r²SCAN predicts that interstitial O in amorphous In-Ga-Zn oxide (In:Ga:Zn = 5:1:3) (charge -1, with O bonded to Zn at 1.97 Å, In at 2.13 Å, In at 2.17 Å) (remark: a learned potential made the glass) has a Bader charge of that O of -0.94 e.